First-principles data

Formula & System & Method & Remark & Result \\
\hline
Si(100)-2×1 slab with one NH$_{2}$ on every dimer atom on one side of the row and one H on every dimer atom on the other & reaction N-H* + Ti(NMe2)4 → N-Ti(NMe2)3* + HNMe2 (first ligand exchange), 1.18 nm² surface cell & r2SCAN+rVV10 & not checked against measurements & adsorption energy E$_{ads}$ of the reactant (negative = exothermic) -0.73 eV; final-state energy with the by-product desorbed, referenced to the isolated reactants -0.55 eV; relative energy of the adsorbed product state before desorption (separated reactants = 0) -0.67 eV; ΔE$_{des}$ (gaseous product) 0.12 eV \\
(101)-oriented α-cristobalite SiO$_{2}$ with 4.9 single surface silanol groups per square nanometer & etch step (*O)SiF(CH3)2 + HCl(g) → *OH + SiClF(CH3)2(g) (HCl breaking the last Si-O back bond), 1.63 nm² supercell & HSE06-D3(BJ)//r2SCAN+rVV10 with a CCSD(T) cluster correction & not checked against measurements & adsorption energy E$_{ads}$ before reaction (negative = exothermic) -0.37 eV; ΣE(isolated products) − ΣE(isolated reactants) 0.59 eV; relative energy of the adsorbed product state (separated reactants = 0) 0.08 eV; E$_{des}$ of the gaseous product 0.51 eV \\
Cl-covered Ge(110) & reaction SiH4(g) + Cl* → SiH3* + HCl(g) (exchange with a surface group; the two bonds swap partners) at a surface Ge atom, 1.36 nm² cell & HSE06-D3(BJ)//r2SCAN+rVV10 & not checked against measurements; includes the strain of a crowded layer & E$_{ads}$ before reaction (negative = bound) -0.17 eV; energy change on going from the separated reactants to the separated products 0.03 eV \\
NH$_{2}$/NH-terminated β-Si$_{3}$N$_{4}$(0001) (6.0 NH$_{2}$ nm⁻², 6.0 NH nm⁻²) & reaction Ni(CO)4 → Ni(CO)3* + CO (neutral ligand's displacement), surface cell area 1.50 nm² & HSE06-D3(BJ)//r2SCAN+rVV10 & not checked against measurements & E$_{ads}$ before reaction (negative = bound) -0.45 eV; energy change on going from the separated reactants to the separated products 0.27 eV; reaction energy at the most stable site found, from separated reactants to separated products 0.10 eV; energy change from separated reactants to products still adsorbed on the surface 0.19 eV; energy required to desorb the gaseous product 0.09 eV \\
clean surface of amorphous Al$_{2}$O$_{3}$ & ligand transfer O* + BBr3 → O-BBr2* + Br*, which hands Br to a top Al atom (originally bonded to 3 O), surface unit cell of 1.11 nm² & ωB97M-V//r2SCAN+rVV10 & not checked against measurements; one patch of a glass that a learned potential made & E$_{ads}$ before reaction (negative = bound) -2.34 eV; product energy with respect to the separated reactants -3.10 eV \\
clean (001) facet of m-HfO$_{2}$ & etch step *HfBr2 + HBr(g) → *HfBr2-Br + H (on 1 O), where Br is shared with Hf (HBr splitting its H-Br bond; once the site has reacted with 2 HBr), surface unit cell of 1.06 nm² & rev-vdW-DF2//r2SCAN+rVV10 & not checked against measurements; the surface is metastable, as it has a lower form & E$_{ads}$ before reaction (negative = bound) -0.26 eV \\
GaN(0001) with F at three quarters of a monolayer relative to the top Ga layer & ligand transfer F* + Hacac → acac* + HF, which hands acac to a top Ga atom (originally bonded to 3 N and 3 F), surface unit cell of 1.40 nm² & rev-vdW-DF2//r2SCAN+rVV10 & not checked against measurements; the polar slab has an unscreened field & E$_{ads}$ before reaction (negative = bound) -2.50 eV \\